Simulation summary

r2SCAN+rVV10 gives a Ni(111) coating on NiGe(210) a spacing of 1.70 Å.
r2SCAN+rVV10 gives In(101) on CaF2(111) (fluorite structure) a spacing of 2.88 Å.
r2SCAN+rVV10 gives TiAl(101) on Ni2B(101) (CuAl2 structure) a spacing of 1.76 Å.
r2SCAN+rVV10 predicts that a Pt(111) coating on LaAlO3(10−14) has a spacing of 1.98 Å.